Computed values

wurtzite MgO with 2 Be for Mg in 16 formula units, one quasi-random cell, stress-free / DFT (LDA) (remark: not checked against measurements; the wurtzite cell's phonons weren't tested) / energy relative to the rock-salt phase 91.1 meV per formula unit